Computed values

calcite-type MgCO3 was studied in PBEsol, where its conduction-band effective mass equals 1.18 m_0. Within HSE06+D3, BiCl5 in P63/mmc is found to have a conduction-band effective mass of 0.41 m_0. Within r2SCAN, CsNa2Bi in Fm-3m, #225 (constrained to the CsNa2Sb lattice) is found to have a conduction-band effective mass of 0.08 m_0. In2Ga2SSe3 in Pm was studied in r2SCAN+D3(BJ), where its conduction-band effective mass equals 0.17 m_0. Within mBEEF, LiCuHgSiS4 in I-4, #82 is found to have a conduction-band effective mass of 0.27 m_0. GeHfO3 in Pm-3m (at 12 GPa) was studied in HSE06, where its conduction-band effective mass equals 0.29 m_0. Within PBEsol, ordered Si0.5Ge0.375Sn0.125 in Pmm2, #25 is found to have a conduction-band effective mass of 0.27 m_0. Within WC, Cd4ZnS4Te in Imm2, #44 is found to have a conduction-band effective mass of 0.10 m_0.